Calculated properties

We ran r²SCAN+U on CaMg14VO16 [Pmmm, no. 47] and found that its mean Bader charge (Ca) is 1.47 e, its mean Bader charge (Mg) is 1.74 e, its mean Bader charge (V) is 1.45 e and its mean Bader charge (O) is -1.71 e.
When Sc3Mg3PtAu2 [P-62m, no. 189] is calculated with r2SCAN, the mean Bader charge (Sc) is 1.59 e, the mean Bader charge (Mg) is 1.49 e, the mean Bader charge (Pt) is -3.71 e and the mean Bader charge (Au) is -2.76 e.
We ran r2SCAN on Ti6PdN [P-1, no. 2] and found that its mean Bader charge (Ti) is 0.71 e, its mean Bader charge (Pd) is -2.28 e and its mean Bader charge (N) is -1.97 e.
We ran r²SCAN+U on EuUO3 [Pnma] and found that its mean Bader charge (Eu) is 1.61 e, its mean Bader charge (U) is 2.49 e and its mean Bader charge (O) is -1.37 e.
When Sc5HfIn4 [P4/mmm, no. 123] is calculated with r2SCAN, the mean Bader charge (Sc) is 1.24 e, the mean Bader charge (Hf) is -1.21 e and the mean Bader charge (In) is -1.25 e.
We ran r²SCAN+rVV10 on C14H12F2O8Zn [C2/c, no. 15] and found that its mean Bader charge (Zn) is 1.41 e, its mean Bader charge (H) is 0.38 e, its mean Bader charge (C) is 0.39 e, its mean Bader charge (O) is -1.25 e and its mean Bader charge (F) is -0.70 e.
We ran r2SCAN on PbCrOsO6 [P312, no. 149] and found that its mean Bader charge (Pb) is 1.61 e, its mean Bader charge (Cr) is 1.97 e, its mean Bader charge (Os) is 2.62 e and its mean Bader charge (O) is -1.03 e.
We ran r2SCAN on KNa6Au4 [P-6m2, no. 187] and found that its mean Bader charge (K) is 0.73 e, its mean Bader charge (Na) is 0.76 e and its mean Bader charge (Au) is -1.33 e.
When Ca5Mg4Zn [P4/mmm, no. 123] is calculated with r2SCAN, the mean Bader charge (Ca) is 1.22 e, the mean Bader charge (Mg) is -1.13 e and the mean Bader charge (Zn) is -1.56 e.
We ran r2SCAN on Ti7Bi2 [P-62m] and found that its mean Bader charge (Ti) is 0.47 e and its mean Bader charge (Bi) is -1.65 e.
We ran r2SCAN on Ca2C [P4/mmm, no. 123] and found that its mean Bader charge (C) is -1.11 e.
When Ca2Mg3Cu [P63/mmc, no. 194] is calculated with r2SCAN, the mean Bader charge (Ca) is 1.24 e, the mean Bader charge (Mg) is 0.15 e and the mean Bader charge (Cu) is -2.91 e.
When Ba5Re3O15Cl [P63cm, no. 185] is calculated with r2SCAN, the mean Bader charge (Ba) is 1.67 e, the mean Bader charge (Re) is 2.97 e, the mean Bader charge (O) is -1.10 e and the mean Bader charge (Cl) is -0.83 e.
When La2Ni3CuAs4 [P-4m2, no. 115] is calculated with r2SCAN, the mean Bader charge (La) is 1.58 e, the mean Bader charge (Ni) is -0.14 e, the mean Bader charge (Cu) is 0.06 e and the mean Bader charge (As) is -0.70 e.
We ran r2SCAN on ZrNb2As [Cmcm] and found that its mean Bader charge (Zr) is 1.22 e, its mean Bader charge (Nb) is 0.21 e and its mean Bader charge (As) is -1.64 e.
We ran r2SCAN on V5GaC2 [Immm, no. 71] and found that its mean Bader charge (V) is 0.94 e, its mean Bader charge (Ga) is -0.95 e and its mean Bader charge (C) is -1.88 e.
We ran r2SCAN on Ac2RuO6 [P21/c, no. 14] and found that its mean Bader charge (Ac) is 2.34 e, its mean Bader charge (Ru) is 2.18 e and its mean Bader charge (O) is -1.14 e.
We ran r²SCAN+rVV10 on RbHg3Br7 [C2/m] and found that its mean Bader charge (Rb) is 0.87 e, its mean Bader charge (Hg) is 0.72 e and its mean Bader charge (Br) is -0.43 e.
When Ra2LaIrO6 [Fm-3m, no. 225] is calculated with r2SCAN, the mean Bader charge (Ra) is 1.62 e, the mean Bader charge (La) is 2.05 e, the mean Bader charge (Ir) is 2.04 e and the mean Bader charge (O) is -1.22 e.
When Na5TeO6 [C2/m, no. 12] is calculated with r2SCAN, the mean Bader charge (Na) is 0.87 e, the mean Bader charge (Te) is 3.37 e and the mean Bader charge (O) is -1.29 e.
We ran r2SCAN on Cr16SiC4 [C2/m] and found that its mean Bader charge (Cr) is 0.48 e, its mean Bader charge (Si) is -0.99 e and its mean Bader charge (C) is -1.67 e.
We ran r2SCAN on CaMg2Ag3 [P4/mmm] and found that its mean Bader charge (Ca) is 1.33 e, its mean Bader charge (Mg) is 1.53 e and its mean Bader charge (Ag) is -1.46 e.
We ran r²SCAN+rVV10 on Ba6Te3SeBr2 [C2/m] and found that its mean Bader charge (Ba) is 1.32 e, its mean Bader charge (Te) is -1.50 e, its mean Bader charge (Se) is -1.55 e and its mean Bader charge (Br) is -0.93 e.
We ran r2SCAN on Sr3IrGa3 [C2/m] and found that its mean Bader charge (Sr) is 1.30 e, its mean Bader charge (Ir) is -1.65 e and its mean Bader charge (Ga) is -0.75 e.
When LaYPd5Ge2 [P4/mmm, no. 123] is calculated with r2SCAN, the mean Bader charge (La) is 1.49 e, the mean Bader charge (Y) is 1.83 e, the mean Bader charge (Pd) is -0.59 e and the mean Bader charge (Ge) is -0.18 e.
When CsGeVCl6 [P312] is calculated with r²SCAN+U+rVV10, the mean Bader charge (Cs) is 0.90 e, the mean Bader charge (Ge) is 1.21 e, the mean Bader charge (V) is 1.78 e and the mean Bader charge (Cl) is -0.65 e.
When Ga2SeO6 [P42/mnm, no. 136] is calculated with r2SCAN, the mean Bader charge (Ga) is 2.07 e, the mean Bader charge (Se) is 2.96 e and the mean Bader charge (O) is -1.18 e.
When Cr4Ni [Fmmm, no. 69] is calculated with r2SCAN, the mean Bader charge (Cr) is 0.13 e and the mean Bader charge (Ni) is -0.53 e.
We ran r²SCAN+rVV10 on AlBS3 [Cmc21, no. 36] and found that its mean Bader charge (Al) is 2.38 e, its mean Bader charge (B) is 1.51 e and its mean Bader charge (S) is -1.30 e.
When CoRhSb2 [P-3m1, no. 164] is calculated with r2SCAN, the mean Bader charge (Co) is -0.12 e, the mean Bader charge (Rh) is -0.54 e and the mean Bader charge (Sb) is 0.33 e.
We ran r2SCAN on Pd5TlSb [P4/mmm] and found that its mean Bader charge (Pd) is -0.21 e, its mean Bader charge (Tl) is 0.44 e and its mean Bader charge (Sb) is 0.62 e.
When Sc4Pd2CuZn [R-3m, no. 166] is calculated with r2SCAN, the mean Bader charge (Sc) is 1.54 e, the mean Bader charge (Pd) is -1.92 e, the mean Bader charge (Cu) is -1.29 e and the mean Bader charge (Zn) is -1.06 e.